First-principles data

clean Mo(110), band of the bend of CH bonded to two C and two Mo (the 7th highest in wavenumber of 7 such; 3 modes per cell) at the reacting site before the step C5H5* + H* → CpH (earlier: CpH dissociates at a bond to H), cell covering 1.1 square nanometres
functional: r2SCAN+rVV10
share of the named motion in the band: 69 %

β-Si3N4(0001) surface terminated with 6.0 NH2 and 6.0 NH per nm², band of the antisymmetric Si-N stretch of NH bonded to two Si (one mode per cell) at the reacting site after the step Mo(CO)6 → Mo(CO)5* + CO, cell covering 1.5 square nanometres
functional: r2SCAN+rVV10
remark: the product may have lower forms; less sure, as it couples to atoms that were held
share of the named motion in the band: 69 %

otherwise H-terminated Si(110), band of the rock of CH3 bonded to Ga (mixed with the rock of CH3 bonded to Si; the highest in wavenumber of 3 such; one mode per cell) at the reacting site after the step Ga(CH3)3(g) → Ga(CH3)2* + CH3* (at two bonded surface atoms (bare Si and bare Si)), cell covering 1.3 square nanometres
functional: r2SCAN+rVV10
remark: the product may have lower forms
share of the named motion in the band: 53 %

hydroxylated m-HfO2(-111) surface (OH coverage: 2.3 nm⁻² terminal, 2.3 nm⁻² bridging), band of the bend of CH bonded to two C and Ru (mixed with the C-C stretch of CH bonded to two C and Ru; the 2nd highest in wavenumber of 4 such; 2 modes per cell) at the reacting site after the step O-H* + Ru(EtCp)(dmpd) → O-Ru(EtCp)* + Hdmpd (dmpd = 2,4-dimethylpentadienyl), cell covering 1.3 square nanometres
functional: r2SCAN+rVV10
remark: the product may have lower forms
share of the named motion in the band: 47 %

amorphous InGaZnO4 surface model (OH coverage = 6.9 nm⁻²), band of the Ga-O stretch of OH bonded to two Ga (mixed with the In-O stretch of OH bonded to Ga and In; the lower in wavenumber of 2 such; one mode per cell) at the reacting site after the step O-GaMe2* + H2O → O-GaMe(OH)* + CH4 (earlier: GaMe3 binds at O-H and loses Me as CH4), cell covering 1.2 square nanometres
functional: r2SCAN+rVV10
remark: one small patch, and a learned potential made the glass; the product may have lower forms; less sure, as it couples to atoms that were held
share of the named motion in the band: 79 %

Ge(100)-(2×1):H,SH (one of each per dimer, SH at the same end of every dimer in a row), band of the rock of CH3 bonded to Si (mixed with the antisymmetric Si-C stretch of CH3 bonded to Si; the 3rd highest in wavenumber of 3 such; 3 modes per cell) at the reacting site after the step S-H* + SiMe3(NMe2) → S-SiMe3* + HNMe2, cell covering 1.3 square nanometres
functional: r2SCAN+rVV10
remark: the product may have lower forms
share of the named motion in the band: 65 %

α-cristobalite SiO2(101) with a single-silanol density of 4.9 nm⁻², band of the bend of OH bonded to Si (mixed with the Si-O stretch of OH bonded to Si; the higher in wavenumber of 2 such; one mode per cell) at the reacting site after the step O-HfCl3* + HCOOH → O-HfCl2(O2CH)* + HCl (earlier: HfCl4 binds at O-H and loses Cl as HCl), cell covering 1.6 square nanometres
functional: r2SCAN+rVV10
remark: the product may have lower forms
share of the named motion in the band: 66 %

hydroxylated α-Al2O3(0001) surface with 15.3 bridging OH groups per nm², band of the Al-O stretch of OH bonded to two Al (one mode per cell) at the reacting site after the step O-SiMe3* + AlMe3 → O-AlMe2* + SiMe4 (earlier: SiMe3(NMe2) binds at O-H and loses NMe2 as HNMe2), cell covering 1.4 square nanometres
functional: r2SCAN+rVV10
remark: the product may have lower forms; less sure, as it couples to atoms that were held
share of the named motion in the band: 57 %

pristine β-Ga2O3(010), band of the skeletal bend at Si bonded to three C and O (mixed with the antisymmetric Ga-O stretch of O bonded to two Ga and Si; skeletal bend at N bonded to two C and two Ga; one mode per cell) at the reacting site after the step SiMe3(NMe2) → SiMe3* + NMe2*, cell covering 1.4 square nanometres
functional: r2SCAN+rVV10
remark: the product may have lower forms
share of the named motion in the band: 23 %

(001) facet of monoclinic ZrO2 hydroxylated to 7.5 bridging OH sites per nm², band of the rock of CH3 bonded to Si (mixed with the antisymmetric Si-C stretch of CH3 bonded to Si; the 2nd highest in wavenumber of 3 such; 2 modes per cell) at the reacting site after the step O-H* + SiMe3(NMe2) → O-SiMe3* + HNMe2, cell covering 1.1 square nanometres
functional: r2SCAN+rVV10
remark: the product may have lower forms
share of the named motion in the band: 64 %

Ru(0001), with a quarter layer of O in hcp hollows (2×2), band of the skeletal bend at N bonded to two C and two Ru (mixed with the symmetric Ru-N stretch of N bonded to two C and two Ru; the higher in wavenumber of 2 such; one mode per cell) at the reacting site after the step Hf(NMe2)4 → Hf(NMe2)3* + NMe2*, 1.0 nm² cell
functional: r2SCAN+rVV10
remark: the product may have lower forms
share of the named motion in the band: 49 %